Se8Cl [P1], middle pair by PBE → minimum distance between the two chlorine atoms 4.587 Å